r²SCAN gives an ordered alloy with Sc substituting for 1 of 6 Al atoms in aluminum nitride (P6₃mc) (wurtzite structure, neutral Al5ScN6 cell of symmetry P31m, in shear on (10-10) along [-12-10], other stresses relaxed) a deformation energy (1.4% strain in shear) of 0.7 meV/atom, a deformation energy (3.5% strain in shear) of 4.4 meV/atom, a deformation energy (7% strain in shear) of 17.2 meV/atom, a deformation energy (10.5% strain in shear) of 37.7 meV/atom, a deformation energy (14% strain in shear) of 64.6 meV/atom and a deformation energy (17.5% strain in shear) of 96.3 meV/atom.